Calculated properties

compound, symmetry, theory, intrinsic coercive field [MV/cm]
rhombohedral Sr3Sc4O9, "R3, #146", a switching path (energies and Berry phases in r²SCAN), 7.2
rhombohedral SrCa3Hf4O12, "R3c, #161", a switching path (energies and Berry phases in r²SCAN), 5.2
tetragonal Th2MoO5, "I4/m, #87", a symmetry test for polarity (on r²SCAN's structure), 0